Simulation summary

Compound, Symmetry, Method, Result, experiment
kesterite SnCdCu₂S₄, -, r2SCAN+rVV10, volume per atom 20.9 Å^3/atom, -
Ag3PO4, P-43n, r2SCANh, computed min. direct gap 1.60 eV; computed band gap including spin-orbit coupling 1.46 eV; crystallographic density D_x 6.39 g cm⁻³; decomposition energy ΔE_d (compound minus competing phases) 5 meV atom⁻¹, "density 6.37 g/cm³ (cubic, 298 K)"